Calculated properties

With MS1, we obtain for SrMgAg2In2 (P-3m1) a volume of 24.8 Å³/atom.

With MACE-MPA-0 (machine-learned potential), we obtain for KSrSb (P6_3/mmc) a volume of 35.1 Å³/atom.